* AuCu2Ag in I-4m2: PET-MAD-S 1.6 (machine-learned potential) bulk modulus K 122 GPa
* Co3Al4 in I4/mmm: DFT (r2SCAN) bulk modulus K 147 GPa
* Pd2AuTl in Pm-3m: PET-MAD-S 1.6 (machine-learned potential) bulk modulus K 121 GPa
* Au2MgGeS4 in Pmn21: PET-OMat-S (machine-learned potential) bulk modulus K 14 GPa